Relaxed structures from a DFT study of these cases:
- the reaction Ni* + NH3(g) → Ni(NH3)* at a top Ni atom (originally bonded to 5 F) on NiF2(110)
- the reaction Ni(NH3)* + 2 F* → Ni vacancy + NiF2(NH3)(g) at a top Ni atom (originally bonded to 5 F) on NiF2(110)
- the reaction Ni* + 2 F* → Ni vacancy + NiF2(g) at a top Ni atom (originally bonded to 5 F) on NiF2(110)
- the reaction Ni* + 2 F* + NH3(g) → Ni vacancy + NiF2(NH3)(g) at a top Ni atom (originally bonded to 5 F) on NiF2(110)
- the vacancy left by removing a top Ni atom (originally bonded to 5 F) and 2 F on NiF2(110)
- the etch reaction NiF2(s) + NH3(g) → NiF2(NH3)(g) of bulk NiF2 (P42/mnm)
- a top Ni atom (originally bonded to 5 F) carrying 1 NH3 on NiF2(110)

They can include metastable forms and reference structures, such as a clean host or a free molecule. Learned potentials proposed many of the starting structures, and made any amorphous part.

A slab (72 F, 3 H, 1 N and 36 Ni atoms), relaxed in r2SCAN+rVV10 with the first 30 atoms held:
112
Lattice="11.2599 0 0 -3.6543 10.6504 0 0 0 30" pbc="T T F"
F 0.008 0.012 6.001
F 8.783 1.787 6
F 6.296 3.562 6.001
F 3.811 5.337 6.001
F 1.325 7.111 6
F -1.161 8.887 6.001
F 2.423 0.765 7.205
Ni 10.013 0.883 7.187
F 6.344 1 7.158
F -0.063 2.54 7.206
Ni 7.528 2.658 7.186
F 3.859 2.776 7.16
F 8.711 4.315 7.204
Ni 5.042 4.434 7.188
F 1.372 4.551 7.16
F 6.225 6.09 7.204
Ni 2.556 6.208 7.188
F -1.113 6.326 7.159
F 3.739 7.865 7.205
Ni 0.071 7.983 7.187
F 7.661 8.101 7.16
F 1.253 9.64 7.204
Ni -2.415 9.759 7.188
F 5.175 9.876 7.16
Ni 4.384 0.884 7.308
Ni 1.899 2.659 7.31
Ni -0.588 4.435 7.309
Ni 8.187 6.209 7.308
Ni 5.702 7.985 7.309
Ni 3.214 9.76 7.309
F 8.759 1.753 8.557
F 6.274 3.526 8.554
F 3.784 5.303 8.553
F 1.3 7.078 8.557
F -1.183 8.849 8.554
F 7.588 10.628 8.555
F 4.414 0.91 9.243
F 1.911 2.699 9.247
F 8.222 6.235 9.246
F 5.72 8.023 9.244
F 3.237 9.792 9.249
F -0.564 4.467 9.254
Ni 0.009 0.011 10.532
Ni 5.638 0.01 10.533
F 2.01 0.182 10.488
Ni 3.153 1.784 10.516
Ni 8.782 1.787 10.537
F -0.48 1.958 10.508
Ni 6.296 3.562 10.532
F 8.295 3.732 10.508
Ni 3.812 5.336 10.53
F 5.811 5.512 10.488
Ni 1.326 7.112 10.535
Ni 6.951 7.113 10.516
F 3.326 7.288 10.5
Ni -1.16 8.886 10.529
Ni 4.467 8.888 10.535
F 0.842 9.062 10.5
F 6.779 1.609 10.568
F 4.296 3.386 10.561
Ni 0.654 3.567 10.558
F 1.809 5.165 10.58
Ni -1.81 5.327 10.558
F -0.673 6.939 10.58
F 8.099 8.712 10.565
F 5.611 10.487 10.569
F 4.382 0.875 11.82
F 1.905 2.631 11.798
F 8.157 6.206 11.798
F 5.693 7.978 11.821
F 3.21 9.755 11.828
F -0.601 4.415 11.86
F 0.037 0.039 12.515
F 8.8 1.811 12.518
F 6.313 3.598 12.514
F 3.869 5.402 12.51
F 1.376 7.185 12.517
F -1.12 8.963 12.512
Ni 1.94 2.684 13.724
F 1.467 4.574 13.743
Ni 8.193 6.257 13.723
F -1.124 6.425 13.743
Ni 4.417 0.913 13.758
F 3.902 2.807 13.845
Ni 5.713 8.026 13.757
F 7.674 8.156 13.842
Ni 3.241 9.798 13.763
F 2.462 0.792 13.942
Ni 10.05 0.929 13.874
F 6.378 1.041 13.866
F 0.001 2.538 13.887
Ni 7.557 2.709 13.874
F 8.685 4.376 13.888
Ni -0.556 4.482 13.872
Ni 5.068 4.472 13.883
F 6.237 6.14 13.942
Ni 2.584 6.235 13.859
Ni 0.084 8.021 13.86
Ni -2.391 9.797 13.881
F 5.198 9.924 13.863
F 3.752 7.907 13.956
F 1.285 9.671 13.958
F 0.004 0.007 15.078
F 8.809 1.83 15.072
F 6.293 3.561 15.078
F 3.791 5.326 15.075
F 1.26 7.026 15.077
F -1.171 8.867 15.072
N -0.406 4.694 15.869
H 0.173 5.522 16.023
H 0.032 3.9 16.325
H -1.301 4.829 16.327

A molecule (2 F, 3 H, 1 N and 1 Ni atoms, net moment 2 μB), relaxed in r2SCAN+rVV10:
7
pbc="F F F"
Ni -1.036 0.563 0.411
F -2.174 -0.412 -0.505
F -0.252 1.765 1.421
N 0.643 -0.356 -0.245
H 0.962 -1.063 0.408
H 1.394 0.316 -0.358
H 0.463 -0.811 -1.133

A molecule (2 F, 3 H, 1 N and 1 Ni atoms), relaxed in r2SCAN+rVV10:
7
pbc="F F F"
Ni 0.357 -0.546 0.948
F -0.617 0.394 2.044
F 1.414 -1.613 0.063
N -0.212 0.323 -0.558
H -1.22 0.241 -0.643
H 0.25 -0.106 -1.355
H 0.028 1.308 -0.498
